First-principles data

[r²SCAN] lanthanum dititanate in C2/m: energy above hull (E_hull) = 88 meV/atom, atomisation energy per atom = 6.93 eV per atom, ρ = 4.44 g/cm³; vs lab value: La2Ti2O7 (P21): density = 5.6 g/cm³
[r2SCAN+rVV10] FeIn₂Te₄ in I4̄: magnitude of ms(Fe) with SOC = 3.33 μ_B
[r²SCAN] K2LiBe2F7 in P-421m: energy offset between the first and second valence bands = 0.00 eV
[r²SCAN] GdNiP in P6₃/mmc: average Bader volume of Gd = 16.6 Å3, average Bader volume of Ni = 14.9 Å3, average Bader volume of P = 20.3 Å3
[r²SCAN] Ca₃In₃Al in C2/m: mean net atomic charge of Ca from Bader analysis = 1.36 e, mean net atomic charge of In from Bader analysis = -1.36 e, mean net atomic charge of Al from Bader analysis = 0.02 e
[r2SCAN+U] K₃Cu₂MnCl₉ in P3̄m1: magnetization M = 0.2 μ_B/atom
[r2SCAN+rVV10] C₈H₆BrN₃S in P2₁/c: mean net atomic charge of C from Bader analysis = 0.19 e, mean net atomic charge of H from Bader analysis = 0.21 e, mean net atomic charge of N from Bader analysis = -0.97 e, mean net atomic charge of S from Bader analysis = 0.24 e, mean net atomic charge of Br from Bader analysis = -0.10 e
[r²SCAN] Zn₆VO₄(PO₄)₃ in P1: elastic tensor component C11 = 79.9 GPa, elastic tensor component C12 = 21.6 GPa, elastic tensor component C13 = 27.9 GPa, elastic tensor component C22 = 53.0 GPa, elastic tensor component C23 = 14.5 GPa, elastic tensor component C33 = 65.4 GPa
[r²SCAN] Sc₅CCl₈ in C2/m: intraband plasma frequency = 1.89 eV, r.m.s. Fermi speed = 2.95 ×10⁵ m/s, ρ0 × λ = 42.5 ×10⁻¹⁶ Ω m², lowest plasma frequency ωp = 0.30 eV, maximum plasma energy ħω_p = 3.23 eV, product of resistivity and electron mean free path along the most favourable axis = 14.6 ×10⁻¹⁶ Ω m²
[r²SCAN] lanthanum fluoride molybdate in P2₁/c: magnitude of the Mo quadrupole coupling constant = 2.29 MHz, highest-frequency Mo NQR line = 0.610 MHz, electric field gradient Vzz at F = 1.69 ×10²¹ V/m², asymmetry parameter η of the F EFG tensor = 0.91
[HSE] MgRuTeO₆ in P4₂nm: theoretical energy gap = 2.4 eV
[r2SCAN+rVV10 shifted to the HSE06 gap] scandium oxychloride in Pmmn: refractive index na at 589 nm = 1.94, refractive index along the b axis at 589 nm = 1.83, index of refraction along c at a wavelength of 589 nm = 1.87
[r2SCAN+U] A-site-ordered perovskite ErCu₃Fe₄O₁₂: shear modulus = 102 GPa, E-modulus = 263 GPa, Poisson ratio (ν) = 0.29, ρ = 6.46 g/cm³, incompressibility K = 213 GPa, universal anisotropy = 0.00
[r²SCAN] Mg₅In₅Ga₂ in C2/m: 4p orbital population per Ga atom (occupied states) = 2.3, band center ε_4p − EF of occupied Ga states = -3.33 eV
[r2SCAN+U] Ni2Si(P2O7)2 in C2/c: B/G = 1.48, speed of longitudinal sound waves = 6.71 km/s, shear sound velocity = 4.00 km/s, Debye-averaged speed of sound = 4.43 km/s, Debye temp. = 580 K, minimum phonon thermal conductivity = 1.6 W/m·K
[r²SCAN] SrMgAg₂In₂ in P3̄m1: volume per atom = 25 Å³/atom
[r²SCAN] CaCo₂P₂ in P3̄m1: electric field gradient Vzz at Ca = -0.96 ×10²¹ V/m², asymmetry parameter η of the Ca EFG tensor = 0.00, magnitude of the Ca quadrupole coupling constant = 0.950 MHz, highest-frequency Ca NQR line = 0.204 MHz, electric field gradient Vzz at Co = 2.21 ×10²¹ V/m², asymmetry parameter η of the Co EFG tensor = 0.00
[r2SCAN shifted to the HSE06 gap] RbSrZnF6 in Imma: theoretical absorption threshold measured from the band-gap energy = 0.07 eV, direct absorption onset at α = 10 μm⁻¹ = 2.37 eV, optical absorption coefficient for vertical transitions at a wavelength of 589 nm = 4.4 per μm, ideal solar cell efficiency for a 0.5 μm thick absorber with direct absorption only = 22.1 %
[r2SCAN+rVV10] K₂BrCl in R3̄m: magnitude of the Br quadrupole coupling constant = 9.69 MHz, highest-frequency Br NQR line = 4.84 MHz, electric field gradient Vzz at Cl = -0.51 ×10²¹ V/m², asymmetry parameter η of the Cl EFG tensor = 0.00, magnitude of the Cl quadrupole coupling constant = 1.02 MHz, highest-frequency Cl NQR line = 0.509 MHz
[r2SCAN+rVV10] C₈H₆ClNO₂ in P2₁2₁2₁: average Bader volume of C = 8.8 Å3, average Bader volume of H = 5.5 Å3, average Bader volume of O = 15.9 Å3, average Bader volume of N = 13.2 Å3, average Bader volume of Cl = 29.4 Å3
[r²SCAN] NpOS in P4/nmm: percentage of solar radiation absorbed by an opaque slab = 69 %, light transmittance τv of a 10 nm layer = 52 %, interband ε2 averaged over 800–2500 nm = 5.3
[r2SCAN+rVV10] K₂Ac₂NpS₆ in C2/m: Np–S nearest-neighbor distance = 2.70 angstrom, Ac–S nearest-neighbor distance = 2.96 angstrom, K–S nearest-neighbor distance = 3.21 angstrom
[r²SCAN] V₄FeNi₁₅ in P4/mmm: volume per atom = 11 Å³/atom
[r²SCAN] SrScRh4 in F-43m: bulk modulus = 150 GPa